Simulation summary

Y3Si2 (P4/mbm), on the lattice of Sc3Si2 by HSE06 → average DOS within approximately ±0.2 eV of the Fermi level 0.611 states/eV per atom
InSbGeSe4 (R3m) by LAK (remark: doubtful: it includes the strain energy of another functional's geometry) → E_f -0.28 eV/atom
HfW2TiO8 (Cmmm) by PET-OMAD-S (machine-learned potential) → Voigt–Reuss–Hill shear modulus 105.0 GPa, Hill Young's modulus EH 276.1 GPa, VRH Poisson's ratio 0.315, vL (polycrystal) 6.617 km/s, S-wave velocity of the polycrystalline material 3.441 km/s, θD from the mean sound velocity 511.4 K
InGa3Al2N6 (Pmm2) by HSE06 → calculated minimum direct band gap 2.685 eV
TaMo2Pt (Ama2) by EAM (force field) → atomic volume 16.6 Å^3/atom
Al4GaAs5 (Imm2) by HISS+SOC → calculated minimum direct band gap 2.388 eV, directionally averaged hole effective mass (harmonic mean) 0.240 m0
ZnBiI (Cmcm), uniaxial [001] strain of -1.6% by r2SCAN+D3(BJ) → atomic volume 35.6 Å^3/atom
LaY3In4O12 (Pm) by HSE06 → atomic volume 13.2 Å^3/atom
NbTiZnIn (P4mm), lattice parameters set to HfTiZnIn values by PBEsol → c-axis resistivity scaling figure of merit (ρ0λ) 49.82 10⁻¹⁶ Ω m²
V5Ir (Cmmm) by PBEsol → average DOS within approximately ±0.2 eV of the Fermi level 0.772 states/eV per atom, Voigt–Reuss–Hill shear modulus 90.88 GPa, Hill Young's modulus EH 241.9 GPa, isotropically averaged Drude plasma energy 5.322 eV, ρ0λ averaged over transport directions 8.517 10⁻¹⁶ Ω m², VRH Poisson's ratio 0.331
Zn3S2Se (I-4m2), (100) in-plane biaxial strain of -0.5% by PET-OMat-S (machine-learned potential) → strain energy Es 0.409 meV/atom, ⟨σ∥⟩ (tension positive) -0.631 GPa
molybdenum dinitride (P-6m2), (0001) in-plane biaxial strain of +1.5% by PBEsol+DMFT → largest paramagnetic-state d-shell local moment at long times 0.000 μ_B, largest instantaneous d-shell magnetic moment 1.676 μ_B